Formula  Space group  Theory  Result
tetragonal Sr2Fe2OS2H2  I4/mmm, no. 139  hybrid DFT (HSE06)  Voigt–Reuss–Hill shear modulus 40.58 GPa; VRH Young's modulus 100.9 GPa; elastic stiffness coefficient c11 154.9 GPa; elastic stiffness coefficient c12 64.36 GPa; elastic stiffness coefficient c13 35.65 GPa; elastic stiffness coefficient c33 69.29 GPa
tetragonal MoNi2Ru  P4/mmm, no. 123  DFT (PBEsol)  K_0 272 GPa